First-principles data

With r2SCAN+rVV10, we obtain for bis(ethylcyclopentadienyl)ruthenium adsorbed on a full inhibitor layer of pyridine (bound by pyridine → C5H4N* + ½ H2; 4.7 per nm²) on bare Cu(111) (1.48 nm² cell) a shortest distance from the molecule's Ru to an inhibitor's H of 3.03 Å, an elevation of the precursor's Ru above the highest non-hydrogen atom of the undisturbed layer of 3.4 Å and a sum of the Bader net atomic charges over the adsorbed molecule of 0.02 e.
With r2SCAN+rVV10, we obtain for bis(ethylcyclopentadienyl)ruthenium adsorbed on a full inhibitor layer of ethanol (bound by EtOH + OH* → C2H5O* + H2O; 4.1 per nm²) on amorphous TiO$_{2}$ with 4.1×10¹⁴ OH/cm² (slab cell with a surface area of 1.46 nm²) (remark: one patch of a glass that a learned potential made) a shortest distance from the molecule's Ru to an inhibitor's H of 3.12 Å, an elevation of the precursor's Ru above the highest non-hydrogen atom of the undisturbed layer of 1.0 Å and a sum of the Bader net atomic charges over the adsorbed molecule of 0.02 e.
Calculations on (2,4-dimethylpentadienyl)(ethylcyclopentadienyl)ruthenium adsorbed on a full inhibitor layer of bis(dimethylamino)dimethylsilane (bound by SiMe2(NMe2)2 → SiC4H12N* + C2H6N*; 1.1 per nm²) on bare TiN(100) (1.78 nm² cell) with r2SCAN+rVV10 (remark: its electronic state is in doubt) yield a shortest distance from the molecule's Ru to an inhibitor's H of 3.16 Å, an elevation of the precursor's Ru above the highest non-hydrogen atom of the undisturbed layer of 2.6 Å and a sum of the Bader net atomic charges over the adsorbed molecule of -0.01 e.
With r2SCAN+rVV10, we obtain for RuO4 adsorbed on a full inhibitor layer of methanethiol (bound by MeSH → CH3S* + ½ H2; 6.3 per nm²) on bare Ru(0001) slab (slab cell with a surface area of 1.57 nm²) (remark: the adsorbed precursor is ionized, so this holds only at about one per cell) a shortest distance from the molecule's Ru to an inhibitor's H of 2.94 Å, an elevation of the precursor's Ru above the highest non-hydrogen atom of the undisturbed layer of 1.9 Å and a sum of the Bader net atomic charges over the adsorbed molecule of -0.87 e.